Computed values

molybdenum silicide Mo₃Si [Pm3̄n, #223], one C atom captured by the Mo monovacancy, C next to 1 Si and 5 Mo by r2SCAN+rVV10 on rescaled r2SCAN geometries (remark: not checked against measurements) → interstitial C–vacancy binding energy without zero-point correction (positive = attractive) 2.37 eV, vacancy trap binding energy for the carbon interstitial (attraction positive, r2SCAN ZPVE included) 2.40 eV